DFT results

Q: What does PET-OMat-S (machine-learned potential) give for the (11-20) surface of InGaNAs (space group R3m) (3.7 Å film)?
A: The surface energy σ is 0.2 J/m².

Q: What does HSE06 give for a (010)-oriented surface of scandium hafnium zirconium nitride ScHf$_2$Zr$_3$N$_6$ (space group C2/m, No. 12) (film 4.8 angstroms in thickness)?
A: The computed band gap E$_g$ is 0.0 eV.

Task: estimate the PBEsol result for a (110)-oriented surface of Mn-Ru-Al compound MnRu$_5$Al$_4$ (space group P4/mmm, No. 123) (film 8.4 angstroms in thickness).
Answer: total magnetic moment per atom 0.3 μB/atom

Task: estimate the r2SCAN result for a nanosheet of tantalum molybdenum selenide TaMo$_3$Se$_8$ (space group Pm, No. 6) (2 ML).
Answer: near-Fermi-level density of states (DOS, window half-width ≈ 0.2 eV) 0.340 states/eV per atom

Task: estimate the PBEsol result for the (11-20) surface of VMo2CrN4 (space group P-6m2) (6.9 Å film).
Answer: surface energy σ 3.0 J/m²

Q: What does PBEsol give for Ni incorporated on the Co sublattice (Ni$_\text{Co}$) in Ru-Co-Ag compound Ru$_6$CoAg (space group P4/mmm, No. 123) (1 of 4 replaced)?
A: The substitutional energy is 0.3 eV.

Q: What does vdW-DF2 give for the nickel gallium tin oxide NiGaSn$_2$O$_6$ (space group R3, No. 146)?
A: The average volume per atom is 13 Å3/atom.

Task: estimate the PET-MAD-S 1.6 (machine-learned potential) result for the titanium ruthenium silicide Ti$_2$RuSi$_2$ (space group P4/mbm, No. 127).
Answer: polycrystalline shear modulus in the Voigt-Reuss-Hill approximation 90.36 GPa, VRH-averaged elastic modulus E 226.9 GPa, second-order elastic constant C$_{11}$ 271.9 GPa, second-order elastic constant C$_{12}$ 108.5 GPa, second-order elastic constant C$_{13}$ 116.8 GPa and second-order elastic constant C$_{33}$ 184.7 GPa

Task: estimate the LDA result for a (110)-oriented surface of monoclinic hafnium(IV) oxide (space group P2$_1$/c, No. 14) (film 3.6 angstroms in thickness).
Answer: CBM depth below vacuum 3.0 eV
When HfO2 (phase not stated) is measured, the electron affinity is 2.7 eV.

Task: estimate the PBEsol result for the Ru-Co-Ni compound Ru$_2$Co$_3$Ni (space group P3m1, No. 156).
Answer: total magnetic moment per atom 0.8 μB/atom

Task: estimate the r2SCAN result for a neutral Sc-on-Ag antisite (Sc$_\text{Ag}$) in Sc-Pd-Au-Ag compound Sc$_4$Pd$_2$AuAg (space group R-3m, No. 166) (32 atoms per supercell).
Answer: mean radial displacement of the defect's first coordination shell (positive outward) 0.085 angstrom and maximum host-atom displacement 0.190 angstrom

Task: estimate the r2SCAN result for the Au-Ag-Zn compound Au$_2$AgZn (space group P4/mmm, No. 123).
Answer: lattice parameter along the a axis 3.022 angstrom and lattice constant c 7.231 angstrom

Q: What does mTASK give for digallium pentatelluride (space group I4/m, No. 87)?
A: The average electron effective mass is 0.23 mₑ.

Q: What does optB88-vdW give for a (001)-oriented surface of Ag-Cu compound Ag$_8$Cu (space group P-1, No. 2) (film 12.2 angstroms in thickness)?
A: The near-Fermi-level density of states (DOS, window half-width ≈ 0.2 eV) is 0.260 states/eV per atom.

Task: estimate the LDA result for the neutral H interstitial (H$_\text{i}$) in Pd-Au-Al compound Pd$_4$AuAl (space group C2/m, No. 12) (36-atom supercell, referenced to the pure elements) (remark: doubtful: it includes the strain energy of another functional's geometry).
Answer: energy of formation -0.4 eV

Q: What does HSE06 give for the lanthanum platinum germanide La$_3$Pt$_4$Ge$_2$ (space group C2/m, No. 12)?
A: The near-Fermi-level density of states (DOS, window half-width ≈ 0.2 eV) is 0.514 states/eV per atom.